First-principles data

According to DD-r²SCAN + one-dimensional multiphonon theory with HSE06 coupling, the C-vacancy pair (C_N–V_N) in β-Si3N4 (N sites: CN = 3 to Si, d_avg = 1.74 Å, and CN = 3 to Si, d_avg = 1.74 Å, M = 1 μB (q = -1), 0 μB (q = -2), metastable at q = -1) (remark: the pair isn't bound at some charges; depends on where the coupling is taken; such values missed their lab check badly, and real capture can be far faster) has an electron-capture cross section of the -1 charge state at 300 K, direct multiphonon process of 1.1e-23 cm².
According to DD-r²SCAN + one-dimensional multiphonon theory with HSE06 coupling, the Al-H pair (Al_Si–H_i) in 4H-SiC (Si(k) site, total magnetization 1 μ_B (q = -1) and 0 μ_B (q = -2)) (remark: one charge is never the lowest (negative U); the pair isn't bound at some charges; such values missed their lab check badly, and real capture can be far faster) has an electron-capture cross section of the -1 charge state at 300 K, direct multiphonon process of 1.2e-18 cm².
According to HISS + one-dimensional multiphonon theory with HSE06 coupling, the Ga-vacancy pair (Ga_Al–V_N) in wurtzite AlN (P63mc) (overall spin moment 1 μB when the defect charge is +2, 0 μB when it is +1) (remark: other routes probably dominate; such values missed their lab check badly, and real capture can be far faster) has a direct MPE hole capture cross section at 300 K (initial charge +1) of 3.2e-20 cm².
According to DD-r²SCAN + one-dimensional multiphonon theory with HSE06 coupling, bismuth replacing aluminum in corundum (aluminium oxide) (μ_tot(q = -1) = 1 μB, μ_tot(q = -2) = 0 μB) (remark: such values missed their lab check badly, and real capture can be far faster) has an electron-capture cross section of the -1 charge state at 300 K, direct multiphonon process of 1.3e-17 cm².
According to HSE06 + one-dimensional multiphonon theory, Mo on Ga's site in β-Ga2O3 (C2/m) (on the Ga site with 6 O neighbours at a mean 2.00 Å, net spin 2 μB at charge +1 and 3 μB at charge 0) (remark: from an extrapolated curve; other routes probably dominate; such values missed their lab check badly, and real capture can be far faster) has an electron-capture cross section of the +1 charge state at 300 K, direct multiphonon process of 7e-15 cm², an electron-capture cross section of the +1 charge state at 150 K, direct multiphonon process of 1.5e-14 cm², an electron-capture cross section of the +1 charge state at 450 K, direct multiphonon process of 4.3e-15 cm², an electron capture coefficient Cn at 300 K by direct multiphonon capture, initial charge state +1 of 1.6e-07 cm³/s and a thermal activation energy of σn near 300 K, electron capture at q = +1 of -0.03 eV.
According to HSE06 + one-dimensional multiphonon theory, the vacancy-vacancy pair (V_Hf–V_O) in baddeleyite-type HfO2 (O site, CN = 3 (Hf), d_avg = 2.08 Å, M = 2 μB (q = +2), 1 μB (q = +1)) (remark: the host also self-traps holes; from an extrapolated curve; such values missed their lab check badly, and real capture can be far faster) has a direct MPE hole capture cross section at 300 K (initial charge +1) of 3e-18 cm², a direct MPE hole capture cross section at 150 K (initial charge +1) of 2e-19 cm², a direct MPE hole capture cross section at 450 K (initial charge +1) of 1.1e-17 cm², a direct multiphonon hole capture coefficient at 300 K for the defect in charge state +1 of 2e-11 cm³/s and a thermal activation energy of σp near 300 K, hole capture by the defect in charge state +1 of 0.09 eV.
At the HISS + one-dimensional multiphonon theory with HSE06 coupling level, the Si-vacancy pair (Si_Ga–V_Ga) in wurtzite GaN (P63mc) (overall spin moment 2 μB when the defect charge is 0, 1 μB when it is -1) (remark: the spin is unsure; from an extrapolated curve; other routes probably dominate; such values missed their lab check badly, and real capture can be far faster) shows a direct MPE hole capture cross section at 300 K (initial charge -1) of 6.8e-19 cm².
According to HSE06 + one-dimensional multiphonon theory, the C-vacancy pair (C_As–V_As) in zincblende GaAs (overall spin moment 1 μB when the defect charge is +1, 0 μB when it is 0) (remark: one charge is never the lowest (negative U); one vibration describes it poorly; such values missed their lab check badly, and real capture can be far faster) has a direct MPE hole capture cross section at 300 K (initial charge 0) of 3.2e-18 cm², a direct MPE hole capture cross section at 150 K (initial charge 0) of 4.8e-21 cm², a direct MPE hole capture cross section at 450 K (initial charge 0) of 2.5e-17 cm², a direct multiphonon hole capture coefficient at 300 K for the defect in charge state 0 of 5e-11 cm³/s and a thermal activation energy of σp near 300 K, hole capture by the defect in charge state 0 of 0.16 eV.
At the r²SCAN + one-dimensional multiphonon theory with HSE06 coupling level, the F-H pair (F_O–H_i) in HfZrO4 (Pc) (O site, CN = 1 Hf + 2 Zr, ⟨d⟩ = 2.11 Å, M = 1 μB (q = +1) and 0 μB (q = 0), metastable geometry for q = +1) (remark: one charge is never the lowest (negative U); other routes probably dominate; depends on where the coupling is taken; such values missed their lab check badly, and real capture can be far faster) shows an electron-capture cross section of the +1 charge state at 300 K, direct multiphonon process of 2.1e-17 cm².
According to HISS + one-dimensional multiphonon theory with HSE06 coupling, the S-Zr pair (S_O–Zr_Si) in alpha-quartz SiO2 (P3221) (overall spin moment 1 μB when the defect charge is +1, 0 μB when it is 0) (remark: it has rearranged away from the named sites; one vibration describes it poorly; depends on where the coupling is taken; such values missed their lab check badly, and real capture can be far faster) has a direct MPE hole capture cross section at 300 K (initial charge 0) of 1.5e-19 cm².
According to DD-r²SCAN + one-dimensional multiphonon theory with HSE06 coupling, an Au-for-Zr substitution (Au_Zr) in baddeleyite (ZrO2) (overall spin moment 0 μB when the defect charge is -1, 1 μB when it is -2) (remark: depends on where the coupling is taken; such values missed their lab check badly, and real capture can be far faster) has an electron-capture cross section of the -1 charge state at 300 K, direct multiphonon process of 4.3e-20 cm².
At the DD-r²SCAN + one-dimensional multiphonon theory with HSE06 coupling level, a Co-for-Ti substitution (Co_Ti) in anatase TiO2 (I41/amd) (overall spin moment 1 μB when the defect charge is 0, 2 μB when it is -1, metastable arrangement when it is -1) (remark: the same atoms are lower as another defect; a lower electronic state was found; other routes probably dominate; depends on where the coupling is taken; such values missed their lab check badly, and real capture can be far faster) shows an electron-capture cross section of the 0 charge state at 300 K, direct multiphonon process of 3.7e-21 cm².